DFT results

Li1 O6 Sc1 Sn2 (space group #146) (uniaxial [0001] strain of +1.2%) was studied in HSE, where its strain averaged over the two transverse directions equals -0.293 %.
Within HSE, Ag1 Al3 Ni2 (space group #65) is found to have a B$_0$ of 145 GPa.
TaCo2Ni (space group P4/mmm) was studied in r2SCAN+rVV10, where its cell volume per atom equals 11.7 Å^3/atom.
Within GGA-PBEsol, In1 V2 Zn5 (space group #21) is found to have a magnetization M of 0.61 μ_B/atom.